Computed values

| crystal | functional | remark | Allen-Feldman thermal conductivity at 100 K [W/mK] | Allen-Feldman thermal conductivity at 150 K [W/mK] | Allen-Feldman thermal conductivity at 200 K [W/mK] | Allen-Feldman thermal conductivity at 250 K [W/mK] | Allen-Feldman thermal conductivity at 400 K [W/mK] | Allen-Feldman thermal conductivity at 500 K [W/mK] |
|---|---|---|---|---|---|---|---|---|
| amorphous Hf52Ta48 oxide | r2SCAN+rVV10 | a learned potential made the glass; this method failed its lab check; its conductivities tend to be low | 0.396 | 0.545 | 0.657 | 0.741 | 0.882 | 0.927 |